Calculated properties

Al4NPAs2 (Cm, #8), +3% biaxial strain in the (001) plane / DFT (PBEsol) / energy relative to the unstrained cell: 14.09 meV/atom / mean in-plane stress, positive in tension: 3.952 GPa
VTaZrSi6 (P2, #3), +1.5% uniaxial strain along [010] / PET-MAD-S 1.6 (machine-learned potential) / energy relative to the unstrained cell: 3.366 meV/atom / uniaxial stress, positive in tension: 4.957 GPa